zinc-blende HfC, (110) slab, 7.1 Å slab
functional: GGA-PBEsol
electron affinity (EA): 3.06 eV